monoclinic K3NdV2O8(10-1) surface (No. 11), KO3-terminated, with KV beneath; r2SCAN meta-GGA; surface energy per unit area 0.39 J m-2
orthorhombic VCoGe(210) surface (No. 62), Ge-terminated, with V beneath; r2SCAN meta-GGA; surface energy per unit area 1.90 J m-2
TiSb2 (I4/mcm), (100) surface, ending in Sb over Ti; r2SCAN meta-GGA; surface energy per unit area 1.04 J m-2
tetragonal Ag2CdSiTe4(001) surface (No. 121), terminated by a half-occupied layer of Ag, with 2 Te beneath; r2SCAN+rVV10; surface energy per unit area 0.34 J m-2
CrSnGeO6 (P42nm), (100) surface, ending in 2 O over O; r2SCAN+U; surface energy per unit area 1.21 J m-2
rhombohedral HfNbC2(10-11) surface (No. 166), terminated by a half-occupied layer of Nb, with C beneath; r2SCAN meta-GGA; surface energy per unit area 3.00 J m-2
σ-Ta2Al(100) surface (No. 136), Al-terminated, with 2 Ta beneath; r2SCAN meta-GGA; surface energy per unit area 2.58 J m-2
monoclinic KSm(SO4)2·H2O(110) surface (No. 14), O-terminated, with KO and KH beneath; r2SCAN meta-GGA; surface energy per unit area 0.41 J m-2
tetragonal Hg2CdZnS4(001) surface (No. 121), terminated by a half-occupied layer of Hg, with 2 S beneath; r2SCAN meta-GGA; surface energy per unit area 0.25 J m-2
CoPd8 (I4/mmm), (301) surface, ending in CoPd8 over CoPd8; r2SCAN meta-GGA; surface energy per unit area 1.55 J m-2
orthorhombic CsPbBr3(001) surface, terminated by 2 Br, with Br beneath; r2SCAN+rVV10; surface energy per unit area 0.22 J m-2
orthorhombic ScTi2(001) surface (No. 63), ScTi2-terminated, with ScTi2 beneath; r2SCAN meta-GGA; surface energy per unit area 1.69 J m-2
MgZnS2 (P-4m2), (112) surface, ending in MgZnS2 over MgZnS2; r2SCAN meta-GGA; surface energy per unit area 0.60 J m-2
monoclinic In4Se5S(100) surface (No. 12), InSe-terminated, with Se beneath; r2SCAN+rVV10; surface energy per unit area 0.29 J m-2
monoclinic GdMoO4Cl(001) surface (No. 12), O-terminated, with Mo beneath; r2SCAN meta-GGA; surface energy per unit area 0.34 J m-2
NiSbF (Pmmn), (100) surface, ending in NiSbF over NiSbF; r2SCAN meta-GGA; surface energy per unit area 0.35 J m-2
orthorhombic KNiPO4·H2O(110) surface (No. 31), terminated by H (out of KH), with O, H, O, K (out of KH) and Ni beneath; r2SCAN+U; surface energy per unit area 0.60 J m-2
hexagonal Sc5Ga3(11-22) surface (No. 193), Ga-terminated, with 2 Sc beneath; r2SCAN meta-GGA; surface energy per unit area 1.27 J m-2
LaGaN (R-3m), (10-11) surface, ending in Ga over N; r2SCAN meta-GGA; surface energy per unit area 1.12 J m-2
rhombohedral MgZnSe2(11-20) surface (No. 160), MgZnSe2-terminated, with MgZnSe2 beneath; r2SCAN+rVV10; surface energy per unit area 0.57 J m-2
β-MoB2(10-11) surface (No. 166), B-terminated, with B and Mo beneath; r2SCAN meta-GGA; surface energy per unit area 3.05 J m-2
orthorhombic ScNbIr2Sb2(100) surface (No. 31), ScNbIr2Sb2-terminated, with ScNbIr2Sb2 beneath; r2SCAN meta-GGA; surface energy per unit area 1.72 J m-2
tetragonal CoPt8(100) surface (No. 139), terminated by 3 Pt, with CoPt2 beneath; r2SCAN meta-GGA; surface energy per unit area 2.24 J m-2
monoclinic Ag3BiTe4(110) surface (No. 12), terminated by a half-occupied layer of Ag, with 2 Te beneath; r2SCAN+rVV10; surface energy per unit area 0.42 J m-2
monoclinic AgV3O8(100) surface (No. 11), O-terminated, with V beneath; r2SCAN meta-GGA; surface energy per unit area 0.52 J m-2
c-Zr3N4(110) surface, terminated by a half-occupied layer of Zr, with ZrN beneath; r2SCAN meta-GGA; surface energy per unit area 2.24 J m-2
monoclinic Sr2Pt2In(110) surface (No. 15), terminated by a half-occupied layer of Sr, with Pt beneath; r2SCAN meta-GGA; surface energy per unit area 0.83 J m-2
FeIr3 (I4/mmm), (101) surface, ending in half a plane of Fe over Ir; r2SCAN meta-GGA; surface energy per unit area 2.92 J m-2
triclinic BaS2O7(001) surface (No. 2), terminated by a half-occupied layer of Ba, with 3 O beneath; r2SCAN meta-GGA; surface energy per unit area 0.36 J m-2
cubic Fe3Ge(100) surface (No. 225), terminated by a half-occupied layer of Fe, with FeGe beneath; r2SCAN meta-GGA; surface energy per unit area 1.90 J m-2
monoclinic KCrP2S7(10-1) surface (No. 5), S-terminated, with S, P, S, KCrS3, S and P beneath; r2SCAN meta-GGA; surface energy per unit area 0.26 J m-2
SrPdPt (Imma), (001) surface, ending in half a plane of Pd over Sr; r2SCAN meta-GGA; surface energy per unit area 1.16 J m-2